Calculated properties

Q: What does HSE give for interstitial O atom in the vicinity of the a-HfO₂/a-SiO₂ interface (4.0 Å into the amorphous SiO2 from interface 1, bonded to 2 O at charge +2, bonded to 3 Hf at charge -2) (remark: one site in one model; its depth differs with its charge; this method missed its lab check; includes rebonding)?
A: The E − E_V of amorphous HfO₂ for the vertical +2 → +1 transition is 5.10 eV, the structural relaxation energy after vertical charging, q = +2 to q = +1 is 4.28 eV and the ΔQ (+2/+1) is 10.9 amu^½ Å.